Task: estimate the r²SCAN+rVV10 with HSE06 band edges result for the Si₃Ge(110) [P4̄m2] [diamond structure (100)]/NaH(100) [Fm3̄m] heterointerface.
Answer: valence-band edge of the film above that of the substrate 3.04 eV and conduction-band edge of the film above that of the substrate -1.03 eV

Q: What does r²SCAN+rVV10 with HSE06 band edges give for the Ge(110) [Fd3̄m]/GaP(110) [F4̄3m] heterointerface?
A: The valence-band edge of the film above that of the substrate is 1.23 eV.
Experiment gives the interface of Ge with GaP a valence band offset of 0.8 eV (in size, (110) face, amorphous Ge on GaP(110), photoemission).

Task: estimate the r²SCAN+rVV10 with HSE06 band edges result for the NdNbO₄(221̄) [C2/c]/La₂SiO₅(100) [P2₁/c] heterointerface (remark: 4f levels left out).
Answer: valence-band edge of the film above that of the substrate -0.03 eV and conduction-band edge of the film above that of the substrate -1.09 eV

Task: estimate the r²SCAN+rVV10 with HSE06 band edges result for the GeSe(001) [Pnma]/AlNbO₄(201̄) [C2/m] heterointerface.
Answer: valence-band edge of the film above that of the substrate 2.60 eV and conduction-band edge of the film above that of the substrate -1.19 eV

Q: What does r²SCAN+rVV10 with HSE06 band edges give for the Xe(111) [Fm3̄m]/BN(0001) [P6₃/mmc] heterointerface?
A: The valence-band edge of the film above that of the substrate is -1.32 eV and the conduction-band edge of the film above that of the substrate is 0.13 eV.

Q: What does r²SCAN+rVV10 with HSE06 band edges give for R-3m KErTe2(10-14) on P-4m2 AlGaAs2(112) [zincblende (110)] (remark: 4f levels left out)?
A: The valence-band edge of the film above that of the substrate is 0.04 eV and the conduction-band edge of the film above that of the substrate is -0.06 eV.

Task: estimate the r²SCAN+rVV10 with HSE06 band edges result for F-43m GaAs(110) on P63cm GdInO3(11-20) (remark: 4f levels left out).
Answer: valence-band edge of the film above that of the substrate 2.49 eV and conduction-band edge of the film above that of the substrate 0.26 eV

Task: estimate the r²SCAN+rVV10 with HSE06 band edges result for Pnnm In4Se3(100) on Pm-3m SrTiO3(100).
Answer: valence-band edge of the film above that of the substrate 2.08 eV and conduction-band edge of the film above that of the substrate -0.63 eV

Task: estimate the r²SCAN+rVV10 with HSE06 band edges result for the ScAlO₃(100) [Pnma]/GaAs(110) [F4̄3m] heterointerface.
Answer: valence-band edge of the film above that of the substrate -3.63 eV and conduction-band edge of the film above that of the substrate 1.60 eV

Q: What does r²SCAN+rVV10 with HSE06 band edges give for R-3c Fe2O3(0001) on F-43m InP(111)B?
A: The valence-band edge of the film above that of the substrate is -1.23 eV and the conduction-band edge of the film above that of the substrate is 0.83 eV.

Q: What does r²SCAN+rVV10 with HSE06 band edges give for C2/c GdNbO4(010) on P63/mmc BN(0001) (remark: 4f levels left out)?
A: The valence-band edge of the film above that of the substrate is -1.61 eV and the conduction-band edge of the film above that of the substrate is -1.94 eV.

Q: What does r²SCAN+rVV10 with HSE06 band edges give for the Ca₄Al₆O₁₃(100) [I4̄3m]/Ba₂ZrO₄(001) [I4/mmm] heterointerface?
A: The valence-band edge of the film above that of the substrate is -1.09 eV and the conduction-band edge of the film above that of the substrate is -0.10 eV.